vdW-DF3-opt2 gives Zn substituting for Ga (Zn_{Ga}) (7-fold site) in Y₃Cu₂Ga₇ [C2/m] (1 of 21 replaced) (remark: doubtful: it includes the strain energy of another functional's geometry) an energy of substitution of 0.18 eV.
PET-MAD-S 1.6 (machine-learned potential) gives Na substituting for Nb (Na_{Nb}) in NbAu₂ [P6/mmm] (1 of 9 replaced) an energy of substitution of 0.53 eV.
DFT (LDA) predicts that Zn substituting for Al (Zn_{Al}) (site 4 of 6) in Al₃AsSb₂ [Pm] (1 of 12 replaced) (remark: doubtful: it includes the strain energy of another functional's geometry) has an energy of substitution of 0.77 eV.
PET-OMat-S (machine-learned potential) predicts that Ni substituting for Zn (Ni_{Zn}) (next to 1 Al, 8 Au and 5 Zn) in Au₅Zn₄Al [P4/mmm] (1 of 16 replaced) has an energy of substitution of 0.08 eV.
DFT-PBEsol predicts that Ca substituting for Sb (6-fold site) in Sb4Te3 [R-3m] (1 in 16) has an energy of substitution of -2.68 eV.
HSE06+D3(BJ) predicts that Sb substituting for Se (Sb_{Se}) (site 2 of 2) in Se₂S [P2₁] (1 of 24 replaced) (remark: doubtful: it includes the strain energy of another functional's geometry) has an energy of substitution of 0.50 eV.
hybrid DFT (HSE06) gives C substituting for P (C_{P}) in K₂NaInP₂ [C2/c] (1 of 8 replaced) (remark: doubtful: it includes the strain energy of another functional's geometry) an energy of substitution of 4.78 eV.
DFT-PBEsol gives Te substituting for Sb (Te_{Sb}) (site 2 of 2) in Rb₃KAg₂Sb₂ [Pm] (1 of 8 replaced) (remark: doubtful) an energy of substitution of -0.24 eV.
r2SCAN+SOC predicts that Pb substituting for Ti (Pb_{Ti}) (next to 3 C) in Ti₄Ga₂CN [P3̄m1] (1 of 16 replaced) (remark: doubtful: it includes the strain energy of another functional's geometry) has an energy of substitution of 5.59 eV.
PET-OMat-S (machine-learned potential) predicts that P substituting for Te (site 1 of 6) in TiMo3Se2Te6 [P3m1] (1 in 18) (remark: doubtful: it includes the strain energy of another functional's geometry) has an energy of substitution of 0.44 eV.
DFT-PBEsol predicts that Ga substituting for Ge (Ga_{Ge}) (site 3 of 4) in Ge₇Si₃ [I4̄m2] (1 of 21 replaced) has an energy of substitution of 0.26 eV.
DFT-PBEsol gives vanadium substituting for Mo in Tl₂MoO₄ [C2] (1 of 4 replaced) an energy of substitution of 0.40 eV.
PET-OMat-S (machine-learned potential) predicts that Te substituting for Bi (Te_{Bi}) in Rb₂KAu₃Bi₂ [R3̄m] (1 of 8 replaced) has an energy of substitution of -0.75 eV.
DFT-PBEsol gives Al substituting for Zn (Al_{Zn}) (14-fold site) in Cu₄Zn₈Sn [C2/m] (1 of 16 replaced) an energy of substitution of -0.12 eV.
hybrid DFT (HSE06) gives substitutional Ir (Ir_{Ru}) in hexagonal close-packed Ru (1 of 36 replaced) an energy of substitution of -0.22 eV.
DFT (LDA) predicts that Sb substituting for Hf (Sb_{Hf}) in rock-salt HfC (1 of 16 replaced) (remark: doubtful: it includes the strain energy of another functional's geometry) has an energy of substitution of 6.75 eV.
DFT-PBEsol gives Fe substituting for Ru (Fe_{Ru}) in Ca₂RuIr₃Si₄ [P4̄m2] (1 of 4 replaced) an energy of substitution of 0.72 eV.
AM05 predicts that Cd substituting for In (Cd_{In}) in Sr₃InO [Pm3̄m] (1 of 8 replaced) (remark: doubtful: it includes the strain energy of another functional's geometry) has an energy of substitution of 0.86 eV.
SevenNet-l3i5 (machine-learned potential) gives Al substituting for Si (Al_{Si}) (site 4 of 4) in Nb₄IrPd₃Si₄ [Pm] (1 of 8 replaced) an energy of substitution of 0.60 eV.
DFT-PBEsol predicts that Ir substituting for Co (Ir_{Co}) (next to 10 Co and 2 Hf) in HfCo₈ [I4/mmm] (1 of 24 replaced) has an energy of substitution of -0.16 eV.
DFT (r2SCAN) predicts that O substituting for N (O_{N}) (site 4 of 4) in TaNb₂N₃ [P3̄m1] (1 of 24 replaced) has an energy of substitution of -0.92 eV.
hybrid DFT (HSE06) predicts that N substituting for C (N_{C}) in rhombohedral Ni₃C (1 of 8 replaced) has an energy of substitution of -0.08 eV.
hybrid DFT (HSE06) predicts that Zn substituting for Au in Sr2AuGe3 [Fmmm] (1 in 4) has an energy of substitution of 0.94 eV.
DFT (r2SCAN) predicts that N substituting for O (N_{O}) (site 3 of 3) in Rb₂LiAsO₄ [Cmc2₁] (1 of 24 replaced) (remark: doubtful: the cell isn't fully relaxed) has an energy of substitution of 4.95 eV.
hybrid DFT (HSE06) predicts that Cd substituting for vanadium (Cd_{V}) in A15 V₃Au (1 of 24 replaced) has an energy of substitution of 1.08 eV.
optPBE-vdW predicts that La substituting for Ba in Ba4SrAu2O8 [I4/mmm] (1 in 12) (remark: doubtful: it includes the strain energy of another functional's geometry) has an energy of substitution of -1.66 eV.
N12 gives Lu substituting for Pt (Lu_{Pt}) (site 2 of 3) in tetragonal Pt₃Al [P4/mbm] (1 of 24 replaced) an energy of substitution of -1.54 eV.
hybrid DFT (HSE06) gives Sb substituting for Si (Sb_{Si}) in CsKSiH₆ [F4̄3m] (1 of 8 replaced) an energy of substitution of 3.37 eV.
r2SCAN+D3(BJ) predicts that Cs substituting for K (Cs_{K}) in KBrF₆ [R3̄m] (1 of 8 replaced) has an energy of substitution of -0.01 eV.
DFT (r2SCAN) gives Ru substituting for Co (Ru_{Co}) (next to 4 Al, 4 Co and 4 Ta) in TaNbCo₃Al₃ [P4mm] (1 of 12 replaced) an energy of substitution of -0.93 eV.
r2SCAN+rVV10+SOC gives Ge substituting for Ga (Ge_{Ga}) (site 3 of 3) in Ba₂MgGa₄Al₃ [C222] (1 of 12 replaced) (remark: doubtful: it includes the strain energy of another functional's geometry) an energy of substitution of -0.28 eV.
DFT-PBEsol predicts that Al substituting for Zn (Al_{Zn}) in La₂Rh₄ZnGa₃ [P4̄m2] (1 of 4 replaced) has an energy of substitution of -0.79 eV.